Computed values

- interstitial H near the interfaces of Hf0.5Zr0.5O2 over SiO2 on Si(001), Δz = 1.0 Å into Si from interface 1 (top (001) face, Si against SiO2), 2 Si bonded in the +1 state, 1 Si in the -1 state: HSE06 (remark: one site in one model; not converged with the cell's size; its depth differs with its charge; this method missed its lab check; includes rebonding) mass-weighted displacement ΔQ between the charge states (+1/-1) 16.7 amu^½ Å
- amorphous Ga-Zn oxide (Ga:Zn = 2:1), O atom (bonded to 2 Ga and 1 Zn; 3.31 Å from the defect) at an O vacancy holding two H (charge 0; as two H on metals; the missing O was bonded to 3 Ga; nearest metals Ga at 1.9 Å, Ga at 2.0 Å, Ga at 2.4 Å, Ga at 3.3 Å and Ga at 3.4 Å): LAK on r2SCAN geometries (remark: such values missed their lab check; a learned potential made the glass; the sign means little, as η is near 1) quadrupole coupling C_Q of ¹⁷O 3.73 MHz
- Si, carbon-indium pair (CSi–InSi), lowest-energy configuration for each charge state: HSE06 relaxation volume (charge -1, Fermi level at the valence band top) -12.9 Å³, relaxation volume (charge -1, Fermi level at the conduction band bottom) -10.0 Å³, slope of the formation energy with tensile biaxial strain in the (001) plane (charge -1, Fermi level at the valence band top) 99 meV/%, slope of the formation energy with tensile strain under uniaxial stress along [110] (charge -1, Fermi level at the valence band top, minimum over orientations) 37 meV/%, slope of the formation energy with tensile strain under uniaxial stress along [110] (charge -1, Fermi level at the valence band top, maximum over orientations) 56 meV/%
- AlN (space group P63mc), ordered S-for-N substitution (1 per 8 N sites), wurtzite, charge-neutral Al8N7S supercell, space group P3m1, (10-10)[-12-10] shear, other stress components relaxed: GGA-PBEsol true shear stress (at 21% shear strain) 14.6 GPa, true shear stress (at 24.5% shear strain) 14.1 GPa
- amorphous Si3N4 with 4.3 NH2 and 4.3 NH per nm², HfI4 adsorbed on a full inhibitor layer of acetylacetone (enol) (bound by Hacac + NH2* → C5H7O2* + NH3; 3.4 per nm²), 1.16 nm² cell, gas at 10 Pa: transition-state theory on rev-vdW-DF2//r2SCAN+rVV10 (remark: not checked against measurements; one patch of a glass that a learned potential made; the slab has a lower form; with estimated vibrations) log10 of the equilibrium fractional coverage by the intact molecule, ignoring reactions (250 °C) -3.4
- Ni_4 on monolayer h-BN, best structure from the search, no reaction with the substrate: rev-vdW-DF2 (remark: the same calculation in r2SCAN+rVV10 missed its lab check; the program warned about an electronic state) binding energy per atom against free atoms (positive if bound) 2.64 eV
- alpha-Al2O3 (space group R-3c), Ir on Al's site, net spin 0 μB at charge 0 and 1 μB at charge -1: DD-r2SCAN (remark: such values missed their lab check) vertical emission energy if radiative (electron capture at charge 0) 0.92 eV, vertical photoionization energy (electron release from charge -1) 4.78 eV, vertical emission energy if radiative (hole capture at charge -1) 5.37 eV, vertical photoionization energy (hole release from charge 0) 9.23 eV
- Ru(0001), with a quarter layer of O in hcp hollows (2×2), O atom (bonded to C, and to Ru of the surface; accepting an H bond from O) of intact adsorbed acetylacetone (enol), coverage 0.99 per nm²: r2SCAN ΔSCF on r2SCAN+rVV10 geometries (remark: its lab check passed, but had no case like this) core-level O 1s binding energy (from the Fermi level, calibrated to one measured line) 531.51 eV
- vacuum-separated ZrO2 (111) slab containing 5 cation planes and constructed from the non-centrosymmetric orthorhombic structure (space group Pca2_1), polar axis c, in-plane lattice relaxed, with areas as cut, with 1 × (OH⁻ added on the positive face and H⁺ added on the negative face) per 46 Å² cell: r2SCAN+rVV10 (remark: not checked against measurements) mean bond length of O bound to 2 cations (at the polarization's negative face) 1.99 Å, mean Bader charge of O bound to 2 cations (at the polarization's negative face) -1.27 e, mean bond length of O bound to 3 cations (at the polarization's negative face) 2.14 Å, mean Bader charge of O bound to 3 cations (at the polarization's negative face) -1.33 e, mean bond length of O bound to 4 cations (at the polarization's negative face) 2.18 Å, mean Bader charge of O bound to 4 cations (at the polarization's negative face) -1.34 e
- the 180° domain wall on (10-10) in wurtzite Al0.667Ga0.333N, the zigzag inversion boundary IDB*, one random arrangement of 216 sites: LDA on r2SCAN+rVV10 geometries (remark: not checked against measurements) wall energy 296 mJ/m², mean barrier for the wall to move one step, held flat 567 mJ/m²
- polar Pca2₁ Hf0.5Zr0.5O2 with cation-site Ga and anion-site F fractions of 6.25% and 3.12% respectively, unstressed, a single quasi-random Hf15Zr15Ga2O62F2 supercell, uniform P reversal in which polar and spacer layers trade places: r²SCAN (remark: not checked against measurements; another path to the same state is lower) switching barrier 63.6 meV per formula unit
- gas-phase dissociation MoCp2(OH)2⁻ (rearranged) → MoCp(OH)2⁻ + Cp: ωB97M-V//ωB97X-D3(BJ) (remark: not checked against measurements; a ground state's spin is unsure) dissociation energy at 0 K 2.30 eV
- gas-phase reaction Al(CH3CH(CH3)O)(CH3)2 + Si(OH)(OSiH3)3 → Al(OSi(OSiH3)3)(CH3)2 + CH3CH(CH3)OH, second reactant: a molecular model of a lone silanol; surface modeled: silica: r2SCAN-D4//ωB97X-D3(BJ) (remark: not checked against measurements; the pair has a much lower bound form, so the molecule may stay on the site instead; the new group bends back onto the metal, which a surface may not allow) reaction enthalpy at 298 K -35.5 kJ/mol
- HF adsorbed on Pt(111)-(2×2)-O with 0.25 ML O in fcc hollows, molecularly adsorbed at 0.94 per nm²: r2SCAN+rVV10 deformation energy of the surface 0.02 eV, deformation energy of the adsorbate 0.01 eV, interaction energy of the deformed adsorbate and surface -0.35 eV, nonlocal dispersion term of the adsorption energy -0.10 eV, zero-point energy change on adsorption 0.06 eV, highest harmonic wavenumber of the adsorbate 3762 cm-1
- clean Si(001)-2×1, reaction AsH3(g) → AsH2* + H* (dissociative adsorption; AsH2 goes to the Si atom and H to the Ge atom) at neighbouring atoms of two dimers in one row (bare Si and bare Ge), 2.36 nm² cell: rev-vdW-DF2//r2SCAN+rVV10 (remark: not checked against measurements; a state with two lone dangling bonds may have a lower, spin-polarized form) reaction energy (from the separated reactants to the product) -1.47 eV
- P21/c HfO2 with 3.12% of the cations replaced by Co, charge-balanced by O vacancies at 1.56% site concentration, fully relaxed, single Hf31CoO63 SQS: LDA (remark: not checked against measurements) shortest edge of the pseudocubic cell 5.053 Å, middle edge of the pseudocubic cell 5.129 Å, longest edge of the pseudocubic cell 5.219 Å